{"compound": "interstitial H near the interface of amorphous Al2O3 on bixbyite In2O3(001)", "system": "4.9 Å into the amorphous Al2O3 from interface 2, bonded to 1 O at charge +1, bonded to 2 Al at charge -1", "method": "HSE06", "remark": "one site in one model; one charge is only metastable; this method missed its lab check", "(+1/0) charge-transition level measured from the valence-band top of bixbyite In2O3 [eV]": 5.49, "transition level below conduction band of bixbyite In2O3 (+1/0) [eV]": -2.88, "(+1/0) charge transition level above the a-Al2O3 VBM [eV]": 5.22, "trap depth below the conduction band of amorphous Al2O3, +1/0 transition [eV]": 0.22, "(+1/-1) charge-transition level measured from the valence-band top of bixbyite In2O3 [eV]": 3.97, "transition level below conduction band of bixbyite In2O3 (+1/-1) [eV]": -1.37}